Computed values

## Al(CH3CH(CH2)CH3)(Me-amd)(ads) → Al(CH3CH(CH2)CH3)(ads) + Me-amd(ads) on Al3Sc(111) (Al/Sc termination), Me-amd: N,N'-dimethylacetamidinate
RPBE//rev-vdW-DF2 results
remark: this method puts whole depositions too far uphill
reaction energy (each species adsorbed separately): 0.44 eV

## surface reaction CH3C(CH2)CH3(ads) → CH3C(CH2)CH2(ads) + H(ads) on the Mo/N-terminated (001) plane of β-Mo2N
optB88-vdW//rev-vdW-DF2 results
remark: not checked against measurements
reaction energy (each species adsorbed separately): -0.34 eV

## the reaction Ru(CH3)Cl(CO)3* + H* → RuCl(CO)3* + CH4* on Al-terminated RuAl(100)
RPBE//rev-vdW-DF2 results
remark: this method puts whole depositions too far uphill
reaction energy (each species adsorbed separately): -0.94 eV

## chlorine-assisted abstraction BH3* + Cl* → BH2* + HCl* on Rh(111) precovered with 6.0 Cl per nm², 1.01 nm² cell
RPBE//rev-vdW-DF2 results
remark: not checked against measurements
reaction energy (each species adsorbed separately): 0.25 eV

## loss of one H atom from adsorbed CH3CH2CH2 to the N/Ti-terminated TiN(100) surface, leaving CH3CH2CH* and H*
r2SCAN+rVV10//rev-vdW-DF2 results
remark: not checked against measurements
reaction energy (each species adsorbed separately): 1.37 eV

## clean (0001) facet of Ru, reaction RuCpEt(CO)2 → Ru(C5H5)Et(CO)* + CO* (RuCpEt(CO)2 = dicarbonyl(cyclopentadienyl)(ethyl)ruthenium) at a full inhibitor layer of butanethiol (bound by BuSH → C4H9S* + ½ H2; 5.7 per nm²), less one molecule per cell,, 1.57 nm² cell
rev-vdW-DF2//r2SCAN+rVV10 results
remark: not checked against measurements; the inhibitors move aside, over an unknown barrier
reaction energy (from the separated reactants to the adsorbed products): -0.28 eV

## clean (110) facet of Mo, reaction Ru(EtCp)2 → C14H17Ru* + H* (by C-H scission; Ru(EtCp)2 = bis(ethylcyclopentadienyl)ruthenium) at a full inhibitor layer of bis(dimethylamino)dimethylsilane (bound by SiMe2(NMe2)2 → SiC6H17N2* + ½ H2; 2.0 per nm²), less one molecule per cell,, 1.54 nm² cell
rev-vdW-DF2//r2SCAN+rVV10 results
remark: not checked against measurements; the inhibitors move aside, over an unknown barrier
reaction energy (from the separated reactants to the adsorbed products): -2.10 eV

## non-crystalline TiO2 with 4.1 surface OH groups per square nanometer, reaction [C6H6N]* + Ru(tmm)(CO)3 → [C6H6N]Ru(tmm)(CO)2* + CO (Ru(tmm)(CO)3 = tricarbonyl(trimethylenemethane)ruthenium) at a full inhibitor layer of aniline (bound by aniline + OH* → C6H6N* + H2O; 2.7 per nm²), 1.46 nm² cell
HSE06-D3(BJ)//r2SCAN+rVV10 results
remark: not checked against measurements; one patch of a glass that a learned potential made
reaction energy (from the separated reactants to the adsorbed products): -0.20 eV

## organosilicate glass (SiCOH) with CH3/Si = 1 (Si22C22O33H66 model), reaction Si-O + HCl → Si-Cl + H-O of one molecule with one Si-O bond, lowest found in a search over such bonds
PBE0-D3(BJ) on r2SCAN+rVV10 geometries results
remark: the same calculation in r2SCAN+rVV10 missed its lab check on reaction energies; the glass is a bond-switching model
reaction energy (from the free gas and the empty glass, negative if favourable): -0.33 eV

## CH3C(CH3)NH(a) → CH3C(CH3)N(a) + H(a) on the Si-terminated (10-12) face of TaSi2
r2SCAN+rVV10//rev-vdW-DF2 results
remark: not checked against measurements
reaction energy (each species adsorbed separately): -0.40 eV

## surface reaction CH3C(CH)NC(CH3)(O)O_ads → CH3C(CH)NC(CH3)O_ads + O_ads on single-crystal Cu(111)
optB88-vdW//rev-vdW-DF2 results
remark: not checked against measurements
reaction energy (each species adsorbed separately): -0.72 eV

## amorphous Si3N4 with 4.3 NH2 and 4.3 NH per nm², reaction N-H* + HfCp2Cl2 → N-Hf(C5H5)2Cl* + HCl (HfCp2Cl2 = dichlorobis(cyclopentadienyl)hafnium) at a full inhibitor layer of acetic acid (bound by AcOH + NH2* → C2H3O2* + NH3; 4.3 per nm²), less one molecule per cell,, 1.16 nm² cell
r2SCAN+rVV10 results
remark: not checked against measurements; a spectator ligand has slipped on or left its metal; its edge-sharing tetrahedra may be unusually reactive; one patch of a glass that a learned potential made; the slab has a lower form
reaction energy (from the separated reactants to the adsorbed products): 1.73 eV

## 4H-SiC(0001) with each outermost Si atom capped by a single OH, reaction O-H* + Hf(NMe2)4 → O-Hf(NMe2)3* + HNMe2 (with further changes of bonds; Hf(NMe2)4 = tetrakis(dimethylamido)hafnium), 0.98 nm² cell
optB88-vdW//r2SCAN+rVV10 results
remark: not checked against measurements; includes a surface proton's move; on the hexagonally stacked one of this polytype's two terraces; other bonds change too
reaction energy (from the separated reactants to the adsorbed products): -1.54 eV
reaction energy (from the separated reactants to the separated products): -1.32 eV
desorption energy of the gaseous product: 0.21 eV

## the reaction Cu(iPr-amd)* → Cu* + iPr-amd* on Al-terminated θ-CuAl2(001), iPr-amd: N,N'-diisopropylacetamidinate
rev-vdW-DF2 results
remark: this method puts whole depositions too far uphill; the surface itself rearranges
reaction energy (each species adsorbed separately): -0.09 eV

## Si(100)-(2×1) slab fully F-capped at the dimers, one F per dimer atom, etch step (*Ge)SiF3 → *GeF + SiF2(g) (SiF2 leaving; once the site has reacted with 2 F2; Ge in place of three of the site's Si neighbours), 1.18 nm² cell
RPBE//r2SCAN+rVV10 results
remark: not checked against measurements
reaction energy (to the adsorbed products, before desorption): 2.15 eV

## amorphous SiO2 with 4.1 OH per nm², reaction O-H* + O-GaMe2* → (O)2GaMe* + CH4 (later ligand exchange; following O-H* + GaMe3 → O-GaMe2* + CH4; the grafted Ga is bonded to one O and one OH of the surface), 1.45 nm² cell
HSE06-D3(BJ)//r2SCAN+rVV10 results
remark: not checked against measurements; one patch of a glass that a learned potential made
reaction energy (to the separated products): 0.00 eV
reaction energy (to the separated products, at the best site found): -0.13 eV
reaction energy (to the adsorbed products, before desorption): -0.18 eV
desorption energy of the gaseous product: 0.18 eV